Q: What does r2SCAN give for ruthenium phosphide (RuP3) (Im-3, cubic)?
A: The net magnetization is 0.00 μB per atom.

Task: estimate the r2SCAN result for Ti2SiN (P63/mmc, hexagonal).
Answer: phonon contribution to the resistivity at T = 300 K along the best-conducting axis 9.64 μΩ-cm, resistivity anisotropy ρ_max/ρ_min 4.53, r2SCAN electron-phonon resistivity at 77 K in the Ziman approximation 1.15 μΩ-cm, phonon-limited temperature coefficient of resistivity α (r2SCAN, 300 K) 0.434 % per K, Drude relaxation time at 300 K (r2SCAN) 15.4 fs and ħω_p (r²SCAN) 4.94 eV

Task: estimate the a learned potential, which relaxed it where DFT didn't result for Co3Nb3Ge2B (P-62m, hexagonal).
Answer: average atomic volume at the MLIP-relaxed geometry 13.04 Å3/atom, energy of formation from structural optimisation using only a machine-learning force field -0.402 eV/atom and distance to the convex hull for the structure optimised solely with a machine-learnt potential 125 meV per atom

Q: What does PBEsol give for the La-Ac-In compound La5AcIn2 (I4/mmm, tetragonal)?
A: The heat of formation is -0.30 eV/atom.

Task: estimate the r2SCAN+rVV10 result for scandium ruthenium chloride (Sc7Ru6Cl2) (I4/mmm, tetragonal).
Answer: computed bandgap energy 0.00 eV

Q: What does PBEsol give for Be2BaSiP (I4mm, tetragonal)?
A: The net magnetization is 0.00 μB per atom.

In the lab, PbLaCuS3 (orthorhombic) shows a band gap of 1.5 eV (approximate).
Task: estimate the an optimally tuned hybrid with spin-orbit coupling result for lead lanthanum copper sulfide (PbLaCuS3) (Cmcm, orthorhombic).
Answer: computed bandgap energy 2.28 eV

Task: estimate the r2SCAN+rVV10 result for ZnGaSiAs3 (Cm).
Answer: volume 21.7 Å3/atom

Q: What does PBEsol give for tantalum chromium boride (Ta2CrB6) (P6/mmm, hexagonal)?
A: The maximum magnetic moment on an individual atom is 1.43 Bohr magnetons, the volume magnetization μ0M is 0.22 T, the magnitude of the spin polarisation P at the Fermi energy is 11 % and the ferromagnetic stabilization energy relative to the lowest competing magnetic order is 18 meV per magnetic atom.

Task: estimate the Boltzmann equation in r2SCAN result for sodium bismuth indium oxide (NaBi2InO6) (P3, trigonal) (temperature: 300).
Answer: mean phonon thermal conductivity at 300 K calculated with the r2SCAN functional 2.08 W/(m K), minimum principal component of κph(300 K) from the BTE at the r²SCAN level 1.85 W/(m K), ratio of maximum to minimum directional lattice thermal conductivity at 300 K from the Boltzmann transport equation with the r2SCAN functional 1.19, mean relative phonon linewidth at 300 K (r2SCAN) 4.3 % and wave-like tunneling fraction of the lattice thermal conductivity at 300 K from the Boltzmann transport equation with r2SCAN 23 %

Task: estimate the r2SCAN result for sodium beryllium tantalum oxide (NaBe4TaO7) (F-43m, cubic).
Answer: volume 8.8 Å3/atom

Task: estimate the phonons alone in PBEsol, at 300 K result for HfSiS (P4/nmm, tetragonal).
Answer: electronic mean free path ℓ at T = 300 K 22.0 nm

Task: estimate the HSE06 result for thallium tin vanadium oxide (TlSnVO4) (R3m, rhombohedral).
Answer: computed direct band gap 3.66 eV

Q: What does HSE06 give for potassium sodium chloride (KNaCl2) (I41/amd, tetragonal)?
A: The computed bandgap energy is 6.45 eV.

Q: What does r2SCAN with spin-orbit coupling give for potassium lithium cadmium selenide (KLiCdSe2) (P3m1, trigonal)?
A: The VBM spin splitting (r2SCAN) is 0.000 meV, the r2SCAN Rashba coefficient αR at the valence band maximum is 0.01 eV Å, the r²SCAN spin-splitting energy ΔE at the CBM is 0.000 meV, the CBM Rashba splitting parameter calculated with r²SCAN is 0.03 eV Å and the valley splitting energy at the top of the valence band with the r2SCAN meta-GGA is 0.000 meV.

In the lab, SnS2 (berndtite, P-3m1) shows a formation enthalpy of -40 kcal/mol.
Q: What does r2SCAN+rVV10 give for tin disulfide (I41/amd, tetragonal)?
A: The heat of formation is -0.30 eV/atom.

Q: What does r2SCAN give for ε-NiIn (P6/mmm)?
A: The electrical resistivity at 300 K is 8.2 μΩ-cm.

Task: estimate the r2SCAN result for cesium bismuth platinum oxide (CsBiPtO3) (C2/m, monoclinic).
Answer: computed bandgap energy 1.71 eV

Q: What does r2SCAN, static, by perturbation theory give for CdKBS3 (P1, triclinic)?
A: The static Kurtz–Perry effective NLO coefficient dKP is 18.22 pm/V and the max. static d_eff (all polarizations parallel) is 37.75 pm/V.

Task: estimate the r2SCAN result for calcium aluminum thorium oxide (CaAl2ThO6) (Pmn21, orthorhombic) (temperature: 300).
Answer: ratio of maximum to minimum directional lattice thermal conductivity at 300 K from the Boltzmann transport equation with the r2SCAN functional 1.14, wave-like tunneling fraction of the lattice thermal conductivity at 300 K from the Boltzmann transport equation with r2SCAN 12 % and Γ_4ph/Γ_total of heat-carrying phonons at 300 K (r2SCAN, BTE) 5 %

Task: estimate the PBEsol with the coupling to phonons result for the Ra-Ag-Au compound RaAgAu (Pmmm, orthorhombic).
Answer: linear specific heat coefficient 2.74 mJ/(mol K²)

Q: What does r2SCAN+rVV10 give for strontium aluminum arsenide (Sr3Al2As4) (C2/c, monoclinic)?
A: The net magnetization is 0.00 μB per atom.

Q: What does r2SCAN give for LuAu2In (Fm-3m)?
A: The heat of formation is -0.72 eV/atom.

Q: What does r2SCAN give for Y2H2Se (P-3m1, trigonal)?
A: The calculated density is 5.19 g/cm^3, the cohesive energy per atom is 4.42 eV/atom and the electronic DOS g(EF) is 0.133 per eV per atom.

Task: estimate the r2SCAN result for the Hf-Al compound Hf3Al2 (P42/mnm, tetragonal).
Answer: net magnetization 0.00 μB per atom

Task: estimate the r2SCAN result for the Ca-Hg-Cd compound CaHgCd (P-6m2, hexagonal).
Answer: heat of formation -0.46 eV/atom

Q: What does r2SCAN give for the Ca-In compound CaIn8 (Fmmm, orthorhombic)?
A: The heat of formation is -0.16 eV/atom.

Q: What does r2SCAN give for YbRhIn4 (Pmma)?
A: The volume is 22.6 Å3/atom.

Q: What does r2SCAN+rVV10 with independent particles and HSE06's gap, at 589 nm give for Cd2Br5CN (Cm, monoclinic)?
A: The refractive-index anisotropy Δn at 589 nm (when below the direct energy gap) is 1.084 and the real part of the refractive index at 589 nm (provided the direct gap exceeds the photon energy) is 2.10.

Task: estimate the r2SCAN result for calcium aluminum silicide (Ca2Al3Si4) (Cmc21, orthorhombic).
Answer: net magnetization 0.00 μB per atom

Q: What does r2SCAN+rVV10 give for cesium silver gold bromide (Cs2AgAuBr6) (I4/mmm, tetragonal)?
A: The net magnetization is 0.00 μB per atom.

Task: estimate the r2SCAN result for barium magnesium fluoride (Ba2MgF6) (P-3m1, trigonal).
Answer: high-frequency dielectric constant ε∞ 2.45, wavenumber of the lowest optical phonon at the Γ point 37 1/cm and highest phonon frequency at Γ with the non-analytical term correction 524 1/cm